Calculations on ordered Ta1.5Nb1.5W2Mo2 in No. 38 (Amm2 site ordering, fraction of unlike pairs = 50%) with hybrid DFT (HSE06) (remark: doubtful: it includes the strain energy of another functional's geometry) yield a relative energy vs. Cmmm ordering of 0.694 meV per atom.